Simulation summary

1. BaYCuS3 [#63], temperature: 300, mass of: Y, mass: 45.0: Boltzmann equation in the hybrid HSE06, with Y's mass set to 45 average κ_L at 300 K (HSE06 BTE, one element's mass modified) 2.31 W/m-K, phonon thermal conductivity κ_ph in the best heat-conducting direction at 300 K from HSE06 Boltzmann transport, with the mass of one atomic species altered 3.33 W/m-K, smallest eigenvalue of κ_lat (HSE06, phonon BTE, T = 300 K, one element's mass altered) 1.72 W/m-K, lattice thermal conductivity anisotropy ratio κ_max/κ_min at 300 K (BTE, HSE06, one element's mass changed) 1.94, average isotopically pure lattice thermal conductivity at 300 K (BTE, HSE06, atomic mass of one element changed) 2.33 W/m-K, HSE06-BTE average phonon linewidth normalized by frequency at 300 K with mass substitution on one element 2.71 %
2. cubic promethium sesquioxide: r2SCAN+rVV10 bulk modulus 141 GPa
3. ordered CdSe0.5S0.5 [#156], temperature: 300, mass of: S, mass: 79.0: Boltzmann equation in r2SCAN, with S's mass set to 79 r2SCAN Boltzmann-transport lattice thermal conductivity κ_lat at 300 K, averaged over x, y and z, with the mass of one element artificially changed 7.22 W/m-K, r2SCAN Boltzmann-transport lattice thermal conductivity κ_l along the best-conducting direction at 300 K after mass substitution on one element 7.23 W/m-K, lattice thermal conductivity along the least conductive direction at 300 K (BTE, r2SCAN, one element's atomic mass modified) 7.21 W/m-K, ratio of κ_ph along the most conductive direction to that along the least conductive at 300 K with one element assigned a different mass (Boltzmann transport, r²SCAN meta-GGA) 1.00, direction-averaged κ_L at 300 K without isotope scattering (r2SCAN phonon BTE, modified atomic mass for one element) 7.34 W/m-K, average phonon linewidth-to-frequency ratio at 300 K from the r2SCAN Boltzmann transport equation with the mass of one element modified 2.49 %
4. Zr3Sn4Sb2 [#21]: Meep, on r2SCAN wire-grid polarisation extinction ratio for 365 nm light 33.6 dB, wire grid polarizer transmission (365 nm) 66 %
5. LaCu3Ru4O12 [Im-3]: r2SCAN, with independent particles extinction coefficient k of the film at 193 nm 1.03, real part of the film's complex refractive index at 193 nm 2.07
6. YGaTeO6 [#163]: r2SCAN r2SCAN phonon thermal conductivity in the a direction at 300 K from Boltzmann transport theory 11.62 W/m-K, lattice thermal conductivity along the b axis at 300 K (BTE, r2SCAN) 11.62 W/m-K, κ_L,c(300 K) from DFT (r2SCAN) + phonon BTE 9.16 W/m-K, mean free path above which phonons carry half of the heat at 300 K (Boltzmann transport, r²SCAN) 54.6 nm, direction-averaged phonon thermal conductivity of the isotopically pure crystal at 300 K from the Boltzmann transport equation with r2SCAN 10.89 W/m-K, four-phonon (4ph) share of scattering among the phonons responsible for heat transport at 300 K from the Peierls–Boltzmann equation in r2SCAN 2.6 %
7. Y2Ge2O7 [P21/c]: r2SCAN ΔH_f -2.8 eV/atom
8. Ca2GaSi3 [#44]: r2SCAN calculated band gap 0.0 eV
9. ScHfPd6 [P63/mmc]: r2SCAN energy width of the hyperbolic regime 0.00 eV, CIELAB chroma 6, lightness index L* 79.6, colour coordinate a* -2, yellowness (b*) -5, plasma energy (minimum over polarisation directions) 3.71 eV
10. (110) Cu2SnSe2S surface [#9]: r2SCAN surface energy per unit area 0.4 J/m^2
11. KSi3As3 [Pbam]: r2SCAN ΔH_f -0.3 eV/atom
12. CaAlSiH [#156]: r2SCAN r2SCAN phonon thermal conductivity in the a direction at 300 K from Boltzmann transport theory 9.30 W/m-K, lattice thermal conductivity along the b axis at 300 K (BTE, r2SCAN) 9.30 W/m-K, κ_L,c(300 K) from DFT (r2SCAN) + phonon BTE 6.58 W/m-K, mean free path above which phonons carry half of the heat at 300 K (Boltzmann transport, r²SCAN) 22.3 nm, direction-averaged phonon thermal conductivity of the isotopically pure crystal at 300 K from the Boltzmann transport equation with r2SCAN 8.66 W/m-K, four-phonon (4ph) share of scattering among the phonons responsible for heat transport at 300 K from the Peierls–Boltzmann equation in r2SCAN 15.0 %
13. chalcopyrite AgGaSe2 [I-42d]: HSE06 calculated band gap 1.4 eV [observed: band gap = 1.8 eV (chalcopyrite, 298 K)]
14. Fe5Ag4 [#139]: r2SCAN+DMFT at 600 K with a fixed double counting sensitivity of the electrical resistivity to a factor-of-ten decrease in the assumed scattering rate 3 %, DMFT-calculated S²/ρ in the PM phase at 600 K 0.0 μW/(cm K²), paramagnetic DMFT electronic thermal conductivity at 600 K 11.1 W/m-K
15. Ti5Re4Al [#83]: r2SCAN magnetic moment per atom 0.0 Bohr magnetons per atom
16. Nb4H3Se2S6 [P63/mmc]: r2SCAN+rVV10 a-axis plasma energy ħω_p 0.89 eV, unscreened plasma frequency along b 0.89 eV, plasma frequency ω_p along c 0.93 eV, maximum plasma frequency over all directions 0.93 eV
17. CdAlBiTe [#160], temperature: 300, mass of: Al, mass: 112.4: Boltzmann equation in r2SCAN+rVV10, with Al's mass set to 112.4 r2SCAN Boltzmann-transport lattice thermal conductivity κ_lat at 300 K, averaged over x, y and z, with the mass of one element artificially changed 5.99 W/m-K, r2SCAN Boltzmann-transport lattice thermal conductivity κ_l along the best-conducting direction at 300 K after mass substitution on one element 6.22 W/m-K, lattice thermal conductivity along the least conductive direction at 300 K (BTE, r2SCAN, one element's atomic mass modified) 5.52 W/m-K, ratio of κ_ph along the most conductive direction to that along the least conductive at 300 K with one element assigned a different mass (Boltzmann transport, r²SCAN meta-GGA) 1.13, direction-averaged κ_L at 300 K without isotope scattering (r2SCAN phonon BTE, modified atomic mass for one element) 6.05 W/m-K, average phonon linewidth-to-frequency ratio at 300 K from the r2SCAN Boltzmann transport equation with the mass of one element modified 1.30 %
18. Mo6Fe11C5 [#12]: r2SCAN density ρ 8.44 g/cm³, formation energy with respect to competing phases 139 meV/atom, E_coh per atom 5.54 eV/atom, electronic density of states at the Fermi level N(E_F) 0.57 per eV per atom
19. Sm-type thulium: rev-vdW-DF2 ΔH_f 0.0 eV/atom
20. (10-14) 6H-Ba3SrTa2O9 surface: r2SCAN (remark: may be polar) surface energy per unit area 1.2 J/m^2
21. orthorhombic platinum silicide [#62]: r2SCAN transport spin polarisation P_t (negative for minority spin) 0.00 %, minimum plasma frequency over all directions 4.59 eV, maximum plasma frequency over all directions 5.00 eV, ρλ product 17.1 10⁻¹⁶ Ω m², resistivity × electron MFP, best axis 15.4 10⁻¹⁶ Ω m², ρλ along the worst axis 19.2 10⁻¹⁶ Ω m²
22. BaDy2PdO5 [#127]: HSE06 (remark: 4f moments left out) magnetic moment per atom 0.0 Bohr magnetons per atom
23. Sc2Fe3Si [#194]: r2SCAN magnetic moment per atom 0.0 Bohr magnetons per atom
24. Cs2Cd3Te4 [#72]: HSE06 calculated band gap 2.5 eV [observed: band gap = 2.45 eV (single crystal, direct, undoped)]
25. Ba3GaO [#221]: r2SCAN+rVV10 max. atomic moment 0.32 μ_B, magnetization 0.05 T, absolute value of the spin polarization at E_F 38 %, energy advantage of parallel spin alignment over the best alternative arrangement 13 meV per magnetic atom
26. Gd3InO6 [#206]: r2SCAN+rVV10 density ρ 7.57 g/cm³, formation energy with respect to competing phases 44 meV/atom, E_coh per atom 6.51 eV/atom
27. RuB2 [Pmmn]: r2SCAN transport spin polarisation P_t (negative for minority spin) 0.00 %, minimum plasma frequency over all directions 3.25 eV, maximum plasma frequency over all directions 4.31 eV, ρλ product 19.6 10⁻¹⁶ Ω m², resistivity × electron MFP, best axis 13.7 10⁻¹⁶ Ω m², ρλ along the worst axis 26.3 10⁻¹⁶ Ω m²
28. MgBeSe2 [I-42d]: r2SCAN calculated Kane energy E_P of the lowest direct interband transition 0.00 eV
29. SbP2O7 [P21/c]: r2SCAN ε_s 9
30. CaIn2F8 [C2/m], element: F, site: F1: the Bethe-Salpeter equation for an X-ray absorption spectrum (on r2SCAN's bands) (remark: at one of F's 3 sites) BSE-calculated cross-section σ at the first peak of the fluorine K-edge NEXAFS spectrum 0.87 Mb
31. Ac2Hg5 [#63]: r2SCAN mean imaginary relative permittivity ε″ due to interband transitions in the 800–2500 nm range 49.5, ⟨σ_abs⟩/V over the 700–1350 nm band for a small sphere in H₂O 4.5 μm² per μm³, ⟨σ_abs⟩/V over the 400–700 nm band for a small sphere in H₂O 18.4 μm² per μm³
32. Ca2La2MgTi3O12 [#1]: HSE06 calculated min. direct gap 3.83 eV